DFT-PBEsol run on GaAl2PN2 [P3m1] finished: bulk modulus B0 = 130 GPa
DFT-PBEsol run on GeSi2 [P3m1] finished: bulk modulus B0 = 86 GPa
DFT-PBEsol run on MgGeO2 [R-3m] finished: bulk modulus B0 = 136 GPa
DFT (LDA) run on Pd [Fm-3m] finished: bulk modulus B0 = 228 GPa [lab value: bulk modulus = 190 GPa (298 K)]
DFT-PBEsol run on Li4SeS [R-3m], 1 + 1 superlattice finished: bulk modulus B0 = 39 GPa
PET-OMAD-S (machine-learned potential) run on ordered Mg0.5Cd0.5Te [P-4m2] finished: bulk modulus B0 = 38 GPa
PET-OMAD-S (machine-learned potential) run on Sc3TiRu4 [Im-3m] finished: bulk modulus B0 = 156 GPa
DFT-PBEsol run on MoTaC2 [P-3m1] finished: bulk modulus B0 = 335 GPa
DFT-PBEsol run on ordered In0.5Sc0.5N [P3m1] finished: bulk modulus B0 = 139 GPa
PET-OMat-S (machine-learned potential) run on GaAl2As2Sb [I-4m2] finished: bulk modulus B0 = 57 GPa
PET-OMAD-S (machine-learned potential) run on LiF [Fm-3m], at 10 GPa finished: bulk modulus B0 = 113 GPa [lab value: LiF (rocksalt, Fm-3m) at ambient pressure: bulk modulus = 69.8 GPa (low-temperature limit)]
PET-OMAD-S (machine-learned potential) run on cubic perovskite RbMgF3 finished: bulk modulus B0 = 72 GPa
PET-OMAD-S (machine-learned potential) run on GaScIn2N4 [R-3m] finished: bulk modulus B0 = 188 GPa
DFT-PBEsol run on wurtzite InN finished: bulk modulus B0 = 135 GPa [lab value: bulk modulus = 126 GPa (wurtzite)]
PET-OMAD-S (machine-learned potential) run on TaMo3 [P4/mmm] finished: bulk modulus B0 = 239 GPa
DFT-PBEsol run on MoV2 [Fd-3m] finished: bulk modulus B0 = 229 GPa
PET-MAD-S 1.6 (machine-learned potential) run on L12 YPt3 finished: bulk modulus B0 = 155 GPa
PET-OMat-S (machine-learned potential) run on TiMoN [P3m1] finished: bulk modulus B0 = 224 GPa
DFT-PBEsol run on ordered Hg0.5Mg0.5S [R3m] finished: bulk modulus B0 = 59 GPa
PET-OMAD-S (machine-learned potential) run on NbMo3 [Cmmm] finished: bulk modulus B0 = 231 GPa
DFT-PBEsol run on LaTe [P6_3/mmc] finished: bulk modulus B0 = 59 GPa [lab value: LaTe (Fm-3m): bulk modulus = 60.6 GPa]
DFT-PBEsol run on In3P2Sb [I-4m2] finished: bulk modulus B0 = 57 GPa
DFT-PBEsol run on ordered Si0.75Ge0.25O2 [Immm] finished: bulk modulus B0 = 276 GPa
PET-OMAD-S (machine-learned potential) run on ordered PtTe0.5S0.5 [Fmmm] finished: bulk modulus B0 = 97 GPa